IrAgCu₂Al₄ (P3m1, trigonal), +1.6% uniaxial strain along [0001] | r2SCAN | mean transverse strain: -0.322 %
NbW3Se7Te (P3m1), -1.5% uniaxial strain along [1-100] | r²SCAN+D3(BJ) | mean transverse strain: 0.342 %
ilmenite-type magnesium metagermanate (R-3, rhombohedral), +1% uniaxial strain along [0001] | HSE06 | mean transverse strain: -0.156 %
mercury telluride (P3₂21, trigonal), -1.2% uniaxial strain along [0001] | HSE06 | mean transverse strain: 0.313 %